Computed values

Calculations on HgZn2Sn in F-43m with PBE+D3(BJ) yield an electronic DOS in a window of about ±0.2 eV centered on the Fermi energy of 0.382 states/eV per atom and a mean carrier speed at the Fermi energy of 11.29 10⁵ m/s. Calculations on MnPdGe in P-62m (FM) with revPBE yield an electronic DOS in a window of about ±0.4 eV centered on the Fermi energy of 0.429 states/eV per atom, a near-EF spin polarization of -42.07 % and a maximum local spin moment of 3.468 Bohr magnetons. With r2SCAN, we obtain for ordered Ba0.5Ca0.5HfO3 in P4/mmm a lowest optical-branch frequency at the BZ center (negative for an imaginary mode) of -141.3 cm^-1. Calculations on CSiO4 in Cmmm with PBE (remark: without LO-TO splitting) yield a highest-frequency Γ mode without LO–TO splitting of 991 cm^-1.